Simulation summary

rhombohedral Sc3CS2 in R-3m / DFT (PBEsol) / line resistivity at 8 nm linewidth and 300 K (square cross-section): 32.4 micro-ohm cm
SrZnAl2Si in I4mm / DFT (PBEsol) / line resistivity at 8 nm linewidth and 300 K (square cross-section): 40.4 micro-ohm cm
TiP-type ZrAs / DFT (PBEsol) / line resistivity at 8 nm linewidth and 300 K (square cross-section): 53.5 micro-ohm cm
orthorhombic CeNi4Ga in Cmmm / DFT (PBEsol) / line resistivity at 8 nm linewidth and 300 K (square cross-section): 34.6 micro-ohm cm
hexagonal BaCuP in P63/mmc / DFT (PBEsol) / line resistivity at 8 nm linewidth and 300 K (square cross-section): 83.4 micro-ohm cm
trigonal ZrNbCAs in P-3m1 / DFT (PBEsol) / line resistivity at 8 nm linewidth and 300 K (square cross-section): 54.3 micro-ohm cm
tetragonal BaRuIrAs2 in I-4m2 / DFT (PBEsol) / line resistivity at 8 nm linewidth and 300 K (square cross-section): 62.6 micro-ohm cm
hexagonal ZrNbTlC in P-6m2 / DFT (PBEsol) / line resistivity at 8 nm linewidth and 300 K (square cross-section): 58.7 micro-ohm cm
rhombohedral NaZn4SnAs2 in R-3m / DFT (PBEsol) / line resistivity at 8 nm linewidth and 300 K (square cross-section): 43.8 micro-ohm cm
hexagonal InNbS2 in P63/mmc / DFT (PBEsol) / line resistivity at 8 nm linewidth and 300 K (square cross-section): 77.5 micro-ohm cm
cubic LiCa2Ga in Fm-3m / DFT (PBEsol) / line resistivity at 8 nm linewidth and 300 K (square cross-section): 99.9 micro-ohm cm / weight resistivity due to phonon scattering (T = 300 K): 173.6 μΩ cm g/cm³
CeCoSi2 in Cmcm / DFT (PBEsol) / line resistivity at 8 nm linewidth and 300 K (square cross-section): 33.7 micro-ohm cm
hexagonal Ti2InB in P63/mmc / DFT (PBEsol) / line resistivity at 8 nm linewidth and 300 K (square cross-section): 23.6 micro-ohm cm
LaCeSi4 in P6/mmm / DFT (PBEsol) / line resistivity at 8 nm linewidth and 300 K (square cross-section): 34.4 micro-ohm cm
hexagonal PtIn in P6/mmm / DFT (PBEsol) / line resistivity at 8 nm linewidth and 300 K (square cross-section): 7.0 micro-ohm cm
AuCu3-type LuPd3 / DFT (PBEsol) / line resistivity at 8 nm linewidth and 300 K (square cross-section): 19.0 micro-ohm cm